First-principles data

MnSe2O5 [C2/c], (001) surface, 12.7 Å film / LDA (remark: doubtful: it includes the strain energy of another functional's geometry) / E_surf 0.36 J m-2